DFT results

| Formula | Symmetry | Functional | Result |
|---|---|---|---|
| orthorhombic RuIr₃O₈(211) | Immm, no. 71 | r2SCAN meta-GGA | γ_surf 1.9 J/m^2 |
| tetragonal NaBaBe₃As₃ | P4/nmm, no. 129 | r2SCAN+rVV10 | magnetic moment 0.0 μB per atom |